Crystal & Space group & Case & Method & Remark & Result \\
\hline
Si3Ge3Sn2 & Pc & 2 + 2 superlattice & r2SCAN & - & electronic DOS in a window of about ±0.4 eV centered on the Fermi energy 0.084 states/eV per atom \\
B2 CuPd & Pm-3m & superlattice with a 1 + 1 repeat & r2SCAN & doubtful & electronic DOS in a window of about ±0.4 eV centered on the Fermi energy 0.583 states/eV per atom \\
CdNiO2 & P3m1 & - & PBE & - & electronic DOS in a window of about ±0.4 eV centered on the Fermi energy 0.504 states/eV per atom; spin polarisation in the vicinity of the Fermi level -70.39 %; highest spin moment of any atom 1.507 Bohr magnetons \\
CdHgO2 & P4/mmm & 1 + 1 superlattice & PBE & doubtful: the average over energy may be far from the value at the Fermi level itself, and can even change the other way & electronic DOS in a window of about ±0.4 eV centered on the Fermi energy 0.127 states/eV per atom \\
Al6SnAu & P4/nmm & superlattice with a 2 + 2 repeat & rSCAN & doubtful: the k-mesh, or the interpolation on it, may be too coarse & electronic DOS in a window of about ±0.4 eV centered on the Fermi energy 0.397 states/eV per atom \\
AlGaNP & Pm & 1 + 1 superlattice & PBE & - & electronic DOS in a window of about ±0.4 eV centered on the Fermi energy 0.071 states/eV per atom \\
MoWN2 & P3m1 & 4 + 4 superlattice & r2SCAN & - & electronic DOS in a window of about ±0.4 eV centered on the Fermi energy 0.342 states/eV per atom \\
YPtZn & I4mm & - & PW91+SOC & - & electronic DOS in a window of about ±0.4 eV centered on the Fermi energy 0.408 states/eV per atom \\
Cu3Sn & P6_3/mmc & - & WC & - & electronic DOS in a window of about ±0.4 eV centered on the Fermi energy 0.258 states/eV per atom \\
La2Pt2SiGe & Pmm2 & 2 + 2 superlattice & r2SCAN & - & electronic DOS in a window of about ±0.4 eV centered on the Fermi energy 0.604 states/eV per atom \\
Ta2NbCrP4 & Pmn2_1 & superlattice with a 2 + 2 repeat & PBEsol & - & electronic DOS in a window of about ±0.4 eV centered on the Fermi energy 0.388 states/eV per atom \\
NiPdSi2 & P21/m & - & PBEsol & - & electronic DOS in a window of about ±0.4 eV centered on the Fermi energy 0.318 states/eV per atom \\
ZrGeSi & Fdd2 & - & PBE & - & electronic DOS in a window of about ±0.4 eV centered on the Fermi energy 0.344 states/eV per atom \\
Hf4CN & Cmmm & superlattice with a 1 + 1 repeat & PBE & - & electronic DOS in a window of about ±0.4 eV centered on the Fermi energy 0.477 states/eV per atom \\
FePtPdNi & Pmmm & - & r2SCAN+rVV10 & - & electronic DOS in a window of about ±0.4 eV centered on the Fermi energy 0.629 states/eV per atom; spin polarisation in the vicinity of the Fermi level -58.36 %; highest spin moment of any atom 3.496 Bohr magnetons \\
Al3Sn & I4/mmm & - & PBEsol & - & electronic DOS in a window of about ±0.4 eV centered on the Fermi energy 0.437 states/eV per atom \\
LaPd2GaSb & Pma2 & superlattice with a 2 + 2 repeat & rVV10 & - & electronic DOS in a window of about ±0.4 eV centered on the Fermi energy 0.553 states/eV per atom \\
ZrTiSiGe & P2_1 & superlattice with a 2 + 2 repeat & PBE & - & electronic DOS in a window of about ±0.4 eV centered on the Fermi energy 0.396 states/eV per atom \\
TaNbN2 & P-6m2 & - & MS2 & - & electronic DOS in a window of about ±0.4 eV centered on the Fermi energy 0.076 states/eV per atom \\
MgVAs2 & P6_3/mmc & - & r2SCAN & - & electronic DOS in a window of about ±0.4 eV centered on the Fermi energy 0.240 states/eV per atom; spin polarisation in the vicinity of the Fermi level 33.78 %; highest spin moment of any atom 1.154 Bohr magnetons \\
Pt2NiPdGe4 & Pm & superlattice with a 2 + 2 repeat & PBEsol & doubtful: differences from other cells or methods may come from unequal k-meshes, smearings or other settings & electronic DOS in a window of about ±0.4 eV centered on the Fermi energy 0.320 states/eV per atom \\
FeCoPdNi & Pmmm & - & PBE & - & electronic DOS in a window of about ±0.4 eV centered on the Fermi energy 0.767 states/eV per atom; spin polarisation in the vicinity of the Fermi level -59.01 %; highest spin moment of any atom 2.899 Bohr magnetons \\
LaCoNiGe2 & P4/nmm & superlattice with a 1 + 1 repeat & vdW-DF-C09 & - & electronic DOS in a window of about ±0.4 eV centered on the Fermi energy 0.841 states/eV per atom; spin polarisation in the vicinity of the Fermi level 3.38 %; highest spin moment of any atom 0.471 Bohr magnetons \\
CoNiAs2 & P-3m1 & - & r2SCAN & - & electronic DOS in a window of about ±0.4 eV centered on the Fermi energy 0.603 states/eV per atom \\